DFT results

Formula	Symmetry	Case	Functional	Remark	Surface energy [J/m2]
Ir₂Si₂O₇(021) surface	C2/m	-	r2SCAN	-	1.29
Mg2Zr5O12	P1	(2-10) surface	r2SCAN	-	1.15
ZrPbCa₂O₆(0001) surface	R3	-	r2SCAN	-	0.99
Ni₂LaSbP(101) surface	P4/nmm	no spin	r2SCAN	-	1.05
Mo₇TaN₁₂(114̄) surface	Cm	-	r2SCAN	-	1.97
ZnCo₂Fe(210) surface	Fm3̄m	-	r2SCAN	-	2.23
MgY₂GeO₆(100) surface	P2₁/c	-	r2SCAN	-	1.59
PdGe₂₃N₃₂(112̄0) surface	R3̄m	-	r2SCAN	may be polar	2.26